KLaIn2Br6 (space group R3) by r2SCAN → lowest optical phonon frequency at Γ (imaginary shown as negative) 33.39 cm^-1, orientationally averaged electronic relative permittivity εr,∞ 3.431, long-wavelength refractive index n∞ averaged over polarisation directions 1.852, double refraction (ne − no) -0.034
EuOH (space group R-3m), -4.5% biaxial strain parallel to (0001) by PBEsol → lowest optical phonon frequency at Γ (imaginary shown as negative) 97.97 cm^-1